An ordered monolayer of the sulfonic acid C12H26O3S (R-SO3H → RSO3* + H*, R = dodecyl, H* on a surface anion) on bare (001) surface of the monoclinic polymorph of HfO2 (3.79 molecules per square nanometre, with 1 in the computational cell) was studied in optB88-vdW on rev-vdW-DF2 geometries (remark: not checked against measurements), where its SAM formation energy per molecule vs the unfunctionalized surface and gas-phase precursor (negative if exothermic) equals -4.34 eV.
The reaction SiH3Cl(g) → SiH3* + Cl* (dissociative adsorption; SiH3 goes to the Ge atom and Cl to the Si atom) at the two atoms of one dimer (bare Si and bare Ge) on 2×1-reconstructed Si(001), otherwise H-terminated (2.36 nm² supercell) was studied in transition-state theory on rev-vdW-DF2//r²SCAN+rVV10 (remark: r2SCAN+rVV10 missed its lab check on barriers), where its log10 of the rate constant in s⁻¹ from the adsorbed state at 800 °C equals 10.6 and its log10 of the rate constant in s⁻¹ from the adsorbed state at 1000 °C equals 10.8.
Within hybrid DFT (HSE06), Ge on Y's site in YAG (Y3Al5O12) (space group Ia-3d) (remark: the host's gap may be too narrow; this method missed its lab check) is found to have a (+1/-1) charge transition level above the VBM of 3.24 eV and a (+1/-1) charge transition level below the CBM of 3.05 eV.
Within HSE06 on r²SCAN geometries, an O atom (bonded to 3 In at 2.08 to 2.19 Å) in amorphous phase of In-Ga-Zn-O with 10:1:1 cation stoichiometry (no defects, quench #3) (remark: such values missed their lab check; a learned potential made the glass) is found to have a C_Q(¹⁷O) of 6.10 MHz.
Within r²SCAN+rVV10, a shorted capacitor of polar (Pca21) Hf0.5Zr0.5O2 (111) between Ru(0001) electrodes (6 cation planes thick, ordered alloy, hcp Ru strained to fit the film, abrupt single-domain model, polarization counted from cubic fluorite, with 1/2 O added for each outermost cation at its top interface, polarized away from the top interface, at the interface that the polarization points away from) (remark: not checked against measurements) is found to have an area-normalised count of contacts from film oxygen to electrode ruthenium of 22.1 per nm², a shortest distance from a film oxygen atom to an electrode ruthenium atom of 1.99 Å, an average O(film)–Ru(electrode) contact distance of 2.15 Å, an area-normalised count of contacts from film hafnium to electrode ruthenium of 11.0 per nm², a shortest distance from a film hafnium atom to an electrode ruthenium atom of 3.14 Å and an average Hf(film)–Ru(electrode) contact distance of 3.48 Å.
Within hybrid DFT (HSE06), an O atom (bonded to 2 Si at 1.62 to 1.64 Å with an angle of 148°; 4.3 Å from the defect's centre; 1.0 Å into the amorphous SiO2 from the interface) at interstitial H (charge +1; 2.6 Å into the Si from the interface) in a stack of SiO2 layer on the (111) surface of silicon (remark: one small model of the interface) is found to have a ground-state intrinsic atomic orbital charge q_IAO of O of -0.91 e.
Within a collision-limit estimate on ωB97M-V//PBE0-D3(BJ), the gas-phase reaction Ag(mmp) → Ag + mmp (mmp: 1-methoxy-2-methyl-2-propoxo) (remark: not checked against measurements) is found to have a log10(k∞,max/s⁻¹) at 200 °C of -7.2, a log10(k∞,max/s⁻¹) at 300 °C of -3.0 and a log10(k∞,max/s⁻¹) at 400 °C of -0.1.
Within r²SCAN-D4//ωB97X-D3(BJ), the Sr–Cl bond in gas-phase SrCl (remark: not checked against measurements) is found to have a bond dissociation energy D_0 of 4.61 eV.
Within r²SCAN+rVV10, wurtzite AlN (stress-free, lowest unconstrained path found for polarization reversal in 48 formula units) is found to have a volume per cation site (TS) of 21.15 Å^3, an axial ratio c/a of the saddle-point configuration of 1.615 and a calculated VBM–CBM gap (at the transition state) of 4.40 eV.
Within r²SCAN+rVV10, a surface Mo atom (bonded to 10 Mo, and to Si of the adsorbate; level with the adsorbate-free surface's top heavy atom) beside the adsorbed product of the step SiMe3(NMe2) → SiMe3* + NMe2* on Mo(110) (clean surface) (adsorption density 0.89 nm⁻²) (remark: the product may have lower forms) is found to have a length of the shortest molybdenum–molybdenum bond of 2.65 Å, a maximum Mo–Mo bond length of 3.16 Å and a Mo–Si bond length to the adsorbate of 2.63 Å.
Within LAK on r²SCAN geometries, an In atom (bonded to 6 O; 2.72 Å from the defect) at an O vacancy holding one H (charge -1; as H on metal; the missing O was bonded to 3 In and 1 Ga; nearest metals In at 2.1 Å, Ga at 2.2 Å, In at 2.5 Å, In at 2.7 Å and In at 3.7 Å) in a-InGaO (In:Ga = 3:1) (remark: such values missed their lab check, which had only other elements; a learned potential made the glass; it may ionize in a larger cell; metals trap two of the electrons, and in HSE06 such forms are almost never as stable as charge +1) is found to have a C_Q (e²qQ/h) of ¹¹⁵In of 294 MHz.
Within LAK + Landauer transport, S solute at the (10-12)[1-210] STGB in hcp Ru (occupying Ru lattice sites, 5.84 solutes per nm²) (remark: the same calculation in r2SCAN missed its lab check on pure metals' clean boundaries; may not be converged) is found to have an additional specific resistance due to the solute of -0.060 fΩ m², a specific resistance of 0.490 fΩ m², a mean electron reflection probability of 46.1 % and a Landauer conductance per unit cross-sectional area of 0.9410 ×10¹⁵ S/m².
Within LDA on r²SCAN+rVV10 geometries, a zero-bias MIM junction of FE Hf0.5Zr0.5O2(001) (Pca2_1) with Mo(110) on both sides (8 cation planes thick, ordered alloy, bcc Mo strained to fit the film, single domain, polarization counted from cubic fluorite, with Si in place of all the outermost cations at its top interface, polarized toward the top interface) (remark: not checked against measurements; an interface reacted) is found to have a normal component of the electric field within the film (negative if directed against the polarisation) of -3.6 MV/cm.
Within ωB97M(2)//PBE0-D3(BJ), the gas-phase reaction V(NEt2)4 → V(NHEt)(NEt2)3 + C2H4 (remark: not checked against measurements) is found to have a one-step enthalpy of the transition state relative to the reactants at 298 K of 263.8 kJ/mol.
the Si-terminated PtSi(011) slab with In substituted at one Si site 5.1 Å below the surface (indexed with b < a < c) was studied in r²SCAN+rVV10 on rescaled rev-vdW-DF2 geometries (remark: the same calculation in rev-vdW-DF2 missed its lab check on pure metals), where its E_form(In_Si) with respect to InH3(g) − 3/2 H2(g) and solid Si equals -1.51 eV.
Within rev-vdW-DF2, atomic C adsorbed on Al/Sc-terminated Al3Sc(111) precovered with 13.8 Al per nm² (supercell area of 1.16 nm²) (remark: this method missed its lab check on clean surfaces; an adsorbed atom has sunk below the surface) is found to have a change in adsorbate binding energy from the clean surface (positive = weakened, negative = strengthened) of 0.00 eV.
Within rev-vdW-DF2, the reaction Mo((CH3)3CN)2(N(CH3)2)2(NH2)* → Mo((CH3)3CN)2(N(CH3)2)2* + NH2* on Mo/N-terminated β-Mo2N(001) (remark: this method puts whole depositions too far uphill) is found to have an energy change of the surface reaction, each species adsorbed on its own of -1.18 eV.
single Ag atom on freestanding 1H-WS2 monolayer with an S divacancy formed by removing the top and bottom S atoms of one column was studied in rev-vdW-DF2 on r²SCAN+rVV10 geometries (remark: the same calculation in r2SCAN+rVV10 missed its lab check), where its maximum binding energy over all sites, relative to the free atom (positive = bound) equals 1.88 eV, its E_TS − E_free atom for penetration through the sheet equals 3.19 eV, its most favorable site energy, adatom on the perfect sheet as reference equals -1.31 eV and its energy change from an adatom on the pristine sheet to the transition state for crossing the sheet equals 3.77 eV.
The reaction [C2H3O2]* + Ru(EtCp)(NC4H4) → EtCp* + [C2H3O2]Ru(NC4H4) (Ru(EtCp)(NC4H4) = (ethylcyclopentadienyl)(pyrrolyl)ruthenium) at a full inhibitor layer of acetic acid (bound by AcOH + OH* → C2H3O2* + H2O; 3.4 per nm²), less one molecule per cell, on a-SiO2 (4.1 OH/nm²) (at a gas pressure of 10 Pa, in a 1.45 nm² simulation cell) was studied in transition-state theory on ωB97M-V//r²SCAN+rVV10 (remark: not checked against measurements; from a constrained structure, not a true saddle; one patch of a glass that a learned potential made; the slab has a lower form; with estimated vibrations), where its log k (base 10, k in s⁻¹) for the surface reaction from the adsorbed state at 250 °C equals -23.2.
Within ωB97M-V//ωB97X-D3(BJ), gaseous TiCpBr2 (name: dibromo(cyclopentadienyl)titanium) (remark: not checked against measurements) is found to have a vertical ionisation energy (VIE) of 7.96 eV, an adiabatic ionization energy of 7.85 eV, an electron affinity (vertical) of 1.41 eV, an adiabatic electron affinity E_ea of 1.78 eV and an anion VDE of 2.01 eV.
Fe on Zr's site in monoclinic ZrO2 (space group P21/c) (in its lowest form at each charge) was studied in DD-r²SCAN (remark: not checked against measurements), where its (-1/-2) charge transition level above the VBM equals 4.03 eV, its rate of change with pressure of E_T − E_V for the (-1/-2) level equals 32 meV/GPa and its ∂(E_CBM − ε(-1/-2))/∂P equals -30 meV/GPa.
Within hybrid DFT (HSE06), Si on F's site in rutile MgF2 (space group P42/mnm) (remark: the host's gap may be too narrow) is found to have a (+3/+2) charge transition level above the VBM of 5.40 eV, a (+3/+2) charge transition level below the CBM of 4.07 eV, a (+2/+1) charge transition level above the VBM of 5.78 eV, a (+2/+1) charge transition level below the CBM of 3.69 eV, a (+1/0) charge transition level above the VBM of 7.21 eV and a donor ionization energy (+1/0) of 2.25 eV.
Within transition-state theory on r²SCAN-D4//PBE0-D3(BJ), the gas-phase reaction Ru(EtCp)Me(CO)2 + NH3 → RuMe(NH2)(CO)2 + EtCpH (remark: not checked against measurements; the saddle lies below the separated products; the barrier from the reactants' complex may be much higher) is found to have a log10(k′/s⁻¹), with k′ the pseudo-first-order rate constant at 100 Pa co-reactant and 200 °C of -12.7, a log10(k′/s⁻¹), with k′ the pseudo-first-order rate constant at 100 Pa co-reactant and 300 °C of -10.2 and a log10(k′/s⁻¹), with k′ the pseudo-first-order rate constant at 100 Pa co-reactant and 400 °C of -8.4.
The reaction In(CH3)2* → InCH3* + CH3* (decomposition of an adsorbed fragment; the group's CH3 moves to a surface Si atom that is three or more bonds from its site, and its In atom bonds to a surface Si atom that is two bonds from its site) at the two atoms of one dimer (Si-In(CH3)2 and Si-CH3) on otherwise clean Si(001)-(2×1) surface (2.36 nm² supercell) was studied in r²SCAN+rVV10 (remark: the surface rearranged as it relaxed), where its zero-point correction to the activation barrier equals -0.02 eV.